Calculated properties

compound; symmetry; method; result
Bi₂Na₃SbS₆; C2/m, no. 12; r²SCAN shifted to the HSE06 gap; "refractive index at 589 nm (at 35° from c) 3.12; refractive index at 589 nm (at 50° from a) 3.49; refractive index at 589 nm (along b) 3.49"
CaSc2Te4; Cmcm; r²SCAN+rVV10 shifted to the HSE06 gap; "refractive index at 589 nm (along a) 4.07; refractive index at 589 nm (along b) 3.76; refractive index at 589 nm (along c) 3.90"
ThSm₃K₃Se₈; R-3m, no. 166; r²SCAN+rVV10 shifted to the HSE06 gap; "refractive index at 589 nm (across c) 2.53; refractive index at 589 nm (along c) 2.29"
HfLi₄GeO₆; C2, no. 5; r²SCAN shifted to the HSE06 gap; "refractive index at 589 nm (perpendicular to the ab plane) 1.82; refractive index at 589 nm (along a) 1.88; refractive index at 589 nm (along b) 1.88"
MnP₃O₉; Cc, no. 9; r²SCAN+U shifted to the HSE06 gap; "refractive index at 589 nm (at 29° from a) 1.58; refractive index at 589 nm (along b) 1.61; refractive index at 589 nm (at 30° from c) 1.69"
Bi₂CuSe₄O₁₂; P2₁/c, no. 14; r²SCAN shifted to the HSE06 gap; "refractive index at 589 nm (nearly perpendicular to the bc plane) 1.95; refractive index at 589 nm (along b) 1.96; refractive index at 589 nm (at 4° from c) 2.03"
CaHgC₂O₆; R-3, no. 148; r²SCAN shifted to the HSE06 gap; "refractive index at 589 nm (across c) 1.87; refractive index at 589 nm (along c) 1.65"
C₁₆H₂₂O₂; P-1, no. 2; r²SCAN+rVV10 shifted to the HSE06 gap; "refractive index at 589 nm (at 17° from c) 1.67; refractive index at 589 nm (at 43° from a) 1.69; refractive index at 589 nm (at 34° from b) 1.77"